Computed values

* BaGaBi2 (C2/c): r2SCAN+rVV10 density 7.97 g/cm³, energy above competing phases 49 meV/atom, cohesive energy 3.18 eV/atom, states at Fermi level 0.43 per eV per atom